DFT results

LiMg2MnO4 (Imma)
functional: r2SCAN+U
energy of formation: -2.54 eV/atom

BaFeSiH6 (P-6m2)
functional: r2SCAN meta-GGA
net moment: 0.00 μB/atom